crystal & case & theory & remark & surface-layer segregation energy, referenced to the ninth layer, negative if favourable [eV] & segregation energy from layer 9 to layer 2, negative if favorable [eV] & fourth-layer segregation energy under a dimer row, referenced to the ninth layer, negative if favourable [eV] \\
\hline
adsorbate-free Si(001)-(2×1) strained biaxially by +3.0% in the surface plane & neutral Te atom on Si's site, 2.51 nm² cell & HSE06-D3(BJ)//r2SCAN+rVV10 & r2SCAN+rVV10 missed its lab check; includes a rearrangement of the surface; its electronic state is in doubt & -3.06 & -1.24 & -1.55 \\